When AgHS (#39) ((100) biaxial strain, ε = +1.5%) is calculated with PET-OMat-S+D3(BJ) (machine-learned potential), the mean atomic volume is 17.9 Å³/atom.